First-principles data

HSE06 on r²SCAN geometries run on amorphous oxide with a metal composition of In:Ga:Zn = 3:1:2, O atom (bonded to 1 In, 1 Ga and 1 Zn; to 3 In without the defect; 3.93 Å from the defect) at interstitial H (charge -1; as a hydroxyl; nearest metals Zn at 2.2 Å, In at 2.5 Å, In at 2.7 Å, Ga at 3.3 Å and Ga at 3.3 Å) (remark: such values missed their lab check; a learned potential made the glass; the structure isn't a minimum in HSE06; it may ionize in a larger cell; metals trap two of the electrons, and in HSE06 such forms are almost never as stable as charge +1; includes a lasting rearrangement of the glass) finished: ¹⁷O QCC (C_Q) = 5.20 MHz
rev-vdW-DF2 run on hydrogen-terminated Si0.5Ge0.5(100) (2×1 reconstruction, one hydrogen atom at each end of every dimer), band of the Si-H stretch of SiH bonded to two Ge and Si (mixed with the Si-H stretch of SiH bonded to three Ge; 2 modes per cell) at the reacting site before the step Si-H* + Hf(NMe2)4 → Si-Hf(NMe2)3* + HNMe2, 1.2 nm² supercell (remark: one random arrangement of the alloy) finished: ⟨d⟩ of the stretching bonds = 1.505 Å
rev-vdW-DF2//r²SCAN+rVV10 run on NH adsorbed on α-quartz SiO2(0001) with 9.7 × 10¹⁴ geminal silanols per cm², coverage 0.70 per nm², reacted: NOH2 (with OH from the surface, on Si) (remark: the same calculation in r2SCAN+rVV10 missed its lab check; other products may be lower) finished: adsorption energy of the reacted state relative to the gas-phase molecule (negative if exothermic) = -1.61 eV
r²SCAN+rVV10 run on bare MgO(100), surface O atom (bonded to H and 5 Mg; donating 2 H bonds to O; 0.1 Å above the adsorbate-free surface's top heavy atom) beside reacted HCOOH (split into CHO2 (on Mg) and H (on O)), coverage 0.71 per nm² (remark: other products may be lower) finished: d_O-H = 0.98 Å, shortest O–Mg bond length = 2.10 Å, largest bonded O–Mg distance = 2.34 Å, shortest donated H···O hydrogen-bond length = 1.83 Å
r²SCAN+rVV10 run on SrF2(111), reaction Sr* + 2 F* + 2 H2(g) → Sr vacancy + SrH2(g) + 2 HF(g) at a top Sr atom (originally bonded to 7 F), surface unit cell of 1.29 nm² (remark: this method missed its lab check on which materials etch) finished: net reaction energy per atom removed = 11.46 eV
LC-ωPBE-D3(BJ)/SMD//B3LYP-D4 run on oxidative reaction of CH3C(O)OOH with the Ge–Ge linkage of GeH(GeH3)(OH)–GeH3 (a molecular model of germanium) in aqueous medium, 3 more waters included explicitly, 1 mol dm⁻³ etchant, oxidation proceeds stepwise (remark: this method missed its lab check; ωB97M-V's barriers for Ge and SiGe are far above those from measured etch rates) finished: activation free energy at 25 °C (largest rise from the reactants or any earlier minimum) = 131.4 kJ/mol, common logarithm of the transition-state theory (TST) rate per bond per second in 1 molar etchant at 25 °C = -10.2
HSE06 run on 4H-silicon carbide, H-Mg pair (H_i–Mg_Si), 4H polytype, charge 0, spin 1/2, on the quasi-cubic site of Si, about C1 symmetry, nucleus: Si with 4 C at 1.86 to 1.91 Å, 1.87 Å from the atom with the most spin finished: Voronoi spin population of the atom = 0.003 electrons, integrated s spin density inside the atomic PAW sphere = -0.003 electrons, PAW-sphere p spin population of the atom = -0.007 electrons, d-orbital spin population in the atom's PAW sphere = 0.010 electrons
HSE06 ΔSCF on r²SCAN geometries run on gallium arsenide, C dopant on an As site, charge -1, atom: Ga with 1 C at 2.05 Å and 3 As at 2.52 Å, 2.0 Å from the defect (remark: such values missed their lab check, which had only other elements; one k-point can split like atoms by about 0.3 eV) finished: change in gallium 2p binding energy from its perfect-crystal value = -0.32 eV
harmonic transition-state theory on r²SCAN+rVV10//rev-vdW-DF2 run on the reaction CHOH* → COH* + H* on Mo(111) (remark: the same calculation in rev-vdW-DF2 missed its lab check on barriers) finished: lg(k_fwd/s⁻¹) at 200 °C = 10.8, lg(k_fwd/s⁻¹) at 300 °C = 11.2, lg(k_fwd/s⁻¹) at 400 °C = 11.5, log10 of the site-normalized backward rate constant in s⁻¹ at unit coverages, 300 °C = 5.0
ωB97M-V/SMD//B3LYP-D4 run on F⁻-induced Ge–Sn bond scission in the GeSn model cluster GeF3-SnH3 in water, associative pathway, 3 additional explicit waters, etchant concentration 1 mol/L (remark: this method missed its lab check) finished: free energy of the fourth transition state (forming the Ge–O bond) with respect to the isolated reactants at 25 °C = 116.4 kJ/mol, Gibbs energy of the fourth intermediate relative to the separated reactants (with the bond broken and a new group on the center, 25 °C) = 78.6 kJ/mol, free energy of TS5 (2 H transfers) relative to isolated reactants at 25 °C = 101.0 kJ/mol, relative free energy of the product complex (PC) at 25 °C, with the sum of the isolated reactants set to zero = -3.0 kJ/mol
r²SCAN-D4/SMD//B3LYP-D4 run on H3O⁺-assisted cleavage of the Ge–N bond in Ge(OH)3-NH2 (a model cluster for the oxidized germanium nitride surface) by HF in water, microsolvated by 3 additional H2O, c(preassociated etchant) = 1 mol/L, associative path (remark: this method missed its lab check; in ωB97M-V/SMD it lies below a neighboring minimum, so is no barrier from that side) finished: G(TS1) − G(separated reactants) for Ge–F bond formation with H transfer at 25 °C = -23.0 kJ/mol
optB88-vdW//r²SCAN+rVV10 run on non-crystalline Al2O3 with 7.2 surface OH groups per square nanometer, reaction InCp → In* + C5H5* (InCp = (cyclopentadienyl)indium), 1.11 nm² surface unit cell (remark: r2SCAN+rVV10 missed its lab check on barriers; a higher saddle may lie on the way; one patch of a glass that a learned potential made; other bonds change too; the adsorbed molecule has a nearly broken bond; the slab has a lower form) finished: activation barrier relative to the adsorbed state = 1.02 eV